{"compound": "cubic GaAs", "system": "tungsten interstitial, +2 charge state, spin-1, near-C_3v symmetry", "method": "DD-PBE0 on HSE06 geometries", "N↑ − N↓ summed over all As atoms [electrons]": 0.51, "N↑ − N↓ summed over all Ga atoms [electrons]": 0.18, "N↑ − N↓ summed over all W atoms [electrons]": 1.31}